First-principles data

According to mTASK, ZrPbPtS$_{6}$ in P3m1 (lattice parameters set to ZrSnPtS$_{6}$ values) has a calculated minimum vertical band gap of 1.485 eV.

At the optB88-vdW level, SrLiSb in P-6m2 (on the lattice of SrLiBi) (remark: without LO-TO splitting) shows a top zone-centre optical mode of 342 cm^-1.

At the r²SCAN level, ordered InP$_{0.8}$As$_{0.2}$ in R3m shows a wavenumber of the lowest-lying optical phonon at the Brillouin zone centre (negative if imaginary) of 36.65 cm^-1, a lattice thermal conductivity (κ$_{xx}$ + κ$_{yy}$ + κ$_{zz}$)/3 at 300 K of 33.47 W/m-K, a lattice thermal conductivity perpendicular to the c axis at 300 K of 36.58 W/m-K and an isotopically pure lattice thermal conductivity κ$_{pure}$ at 300 K, averaged over x, y and z of 33.62 W/m-K.

According to PET-MAD-S 1.6 (machine-learned potential), Mo$_{5}$Pt in Cmmm has a modulus of rigidity (Hill average) of 60.18 GPa, a Young's modulus E in the Hill approximation of 164.9 GPa, a VRH Poisson's ratio of 0.370, a longitudinal sound speed in the polycrystalline material of 4.944 km/s, a v$_{t}$ (polycrystal) of 2.243 km/s and an elastic-constant Debye temperature T$_{D}$ of 301.2 K.

According to HISS, TaRh$_{2}$ in Cmcm (under biaxial strain of -3.6% in the (010) plane, other dimensions fixed) has a calculated electronic band gap of 0.0 eV.

According to LDA, ordered GaAs$_{0.5}$Sb$_{0.5}$ in Cm (uniaxial strain ∥ [100]: +3%, transverse dimensions constant) has a strain energy E$_{s}$ of 8.351 meV atom⁻¹ and a longitudinal stress in uniaxial tension (+) or compression (−) of 3.529 GPa.

According to PBEsol, ZrGeO4 in Cmmm has an electron effective mass m* of 0.37 mₑ.

At the PBEsol level, Tl$_{2}$MnCl$_{5}$Br in I4mm shows a magnetic moment of 0.3 μ_B/atom.

At the PET-OMAD-S (machine-learned potential) level, ordered Cd$_{0.8}$Mg$_{0.2}$Te in R$\bar{3}$m shows a B$_{0}$ of 50 GPa.

At the MACE-MPA-0 (machine-learned potential) level, TaCo$_{2}$Ni in P4/mmm shows an atomic volume of 12 Å3/atom.

At the r²SCAN level, ScAgSiSn in Pmmm shows a ΔE$_{f}$ of -0.2 eV atom⁻¹.

At the MACE-MPA-0 (machine-learned potential) level, Zr$_{2}$InN in R3m shows a modulus of rigidity (Hill average) of 66.91 GPa, a Young's modulus E in the Hill approximation of 173.8 GPa, a second-order elastic constant C$_{11}$ of 229.5 GPa, a second-order elastic constant C$_{12}$ of 92.27 GPa, a second-order elastic constant C$_{13}$ of 101.9 GPa and a second-order elastic constant C$_{33}$ of 249.2 GPa.